First-principles data

Formula & Symmetry & Case & Functional & Result \\
\hline
RuSi & Pm-3m, cubic & vacancy-mediated migration of Na, Si-site substitutional–vacancy pair, vacancy also on the Si site & r2SCAN meta-GGA & q$_{Bader}$(Na) at the transition state 0.73 e; magnetic moment of Na at the transition state 0 μB; saddle-point relaxation volume 2.4 Å³; closest Na-Ru contact in the saddle-point configuration 2.36 Å \\
TaN & P-62m, hexagonal & interstitial Na (Na$_\text{i}$) diffusion & r2SCAN meta-GGA & Bader charge of Na in the lowest-energy configuration 0.72 e; magnetic moment of Na in the lowest-energy state 0 μB; relaxation volume in the lowest-energy state 12.5 Å³; shortest Na-N distance in the lowest-energy state 2.24 Å; shortest Na-Ta distance in the lowest-energy state 2.27 Å \\
Nb$_4$N$_3$ & I4/mmm, tetragonal & interstitial Na (Na$_\text{i}$) diffusion & r2SCAN meta-GGA & q$_{Bader}$(Na) at the transition state 0.72 e; magnetic moment of Na at the transition state 0 μB; saddle-point relaxation volume 18.9 Å³; closest Na-N contact in the saddle-point configuration 1.97 Å; closest Na-Nb contact in the saddle-point configuration 2.27 Å \\
Nb & Im-3m, cubic & Na$_\text{Nb}$ & r2SCAN meta-GGA & partial charge on sodium from Bader analysis 0.69 e; μ(Na) 0 μB; relaxation volume ΔV$_{rel}$ 4.1 Å³; shortest sodium-niobium distance 2.96 Å \\